Computed values

| Compound | Symmetry | Case | Functional | Remark | Calculated band gap [eV] | measured |
|---|---|---|---|---|---|---|
| orthorhombic UWB₄ | Cmmm | - | HSE03 | - | 0.00 | - |
| (010) orthorhombic ZrTi₂SiO₈ surface | Cmmm | 9.7 Å slab | HISS | - | 3.52 | - |
| monoclinic Al₂Ga₆TeS₅Se₂ | Cm | - | LDA | - | 1.10 | - |
| (010) beta-boron oxide surface | - | 6.9 Å slab | HSE06 | - | 8.41 | bulk B2O3 (phase not stated): band gap = 9.0 eV |
| monoclinic MnFeCo₃NiPd₂ | C2/m | - | HSE06 | - | 0.00 | - |
| cubic NaBa₄Ta₃O₁₂ | Im3̄m | - | HSE06 | - | 4.69 | - |
| tetragonal MnPd₆Bi | P4/mmm | - | r2SCAN | - | 0.00 | - |
| CaLa4Te5 | I4/mmm | (001) surface, 16.0 Å film | HISS | - | 0.00 | - |
| (110) tetragonal La₃ScZn₄ surface | P4/mmm | 9.8 Å slab | HSE03 | - | 0.00 | - |
| monoclinic ZnCdHgS₃ | Cc | - | rev-vdW-DF2 | - | 0.70 | - |
| orthorhombic cesium tetrafluoroborate (CsBF₄) | Pnma | (010) slab, 8.7 Å slab | vdW-DF3-opt1 | - | 6.86 | - |
| LaNi4Ga6 | P-6m2 | - | LDA | - | 0.00 | - |
| (110) tetragonal Ta₃Mo₃C₄ surface | P4mm | 6.6 Å slab | SG4 | - | 0.00 | - |
| (110) monoclinic Ni₃In₄ surface | C2/m | 7.8 Å slab | r²SCAN+rVV10 | - | 0.00 | - |
| (110) tetragonal Hf₂RhAu₃ surface | P4mm | 7.4 Å slab | r2SCAN | - | 0.00 | - |
| (010) orthorhombic Pd₃NiZn₂ surface | Cmmm | 12.7 Å slab | HSE06 | - | 0.00 | - |
| tetragonal rubidium tetrachlorochromate(II) (Rb₂CrCl₄) | I4/mmm | (100) slab, 9.9 Å slab | HSE06 | doubtful | 0.69 | - |
| ZrS2 | Fd-3m | (001) surface, 10.3 Å film | HSE06 | - | 1.50 | bulk ZrS2 (P-3m1): band gap = 1.82 eV |
| monoclinic La₄Y₂C₃Se₃ | C2/m | - | HSEsol | - | 0.36 | - |
| (112̄0) rhombohedral InAl₄AsSb₄ surface | R3m | 4.3 Å slab | HISS | - | 2.31 | - |
| (101̄1) rhombohedral MgPt₃Ga₃ surface | R3̄ | 11.0 Å slab | r²SCAN+SOC | - | 0.00 | - |
| ZnAlPS | R3m | (11-20) surface, 5.7 Å film | HSE06 | - | 1.95 | - |
| orthorhombic strontium molybdate (SrMoO₄) | Cmcm | (100) slab, 7.6 Å slab | HSE06 | - | 5.80 | - |
| (110) tetragonal HfZr₃Pd₂ surface | P4mm | 7.0 Å slab | r2SCAN | - | 0.00 | - |